Computed values

| crystal | symmetry | system | theory | result |
|---|---|---|---|---|
| thorium iridium silicide ThIrSi$_{3}$ | #107 | (112)-oriented surface | r²SCAN+rVV10 | specific surface energy 1.64 J/m2 |
| Pb$_{2}$Cd(BO$_{3}$)$_{2}$ (0001) | #147 | against: CdTe | r²SCAN+rVV10 | semi-local DFT ionization potential (IP) 5.04 eV; CBM depth below vacuum (semi-local functional) 1.56 eV |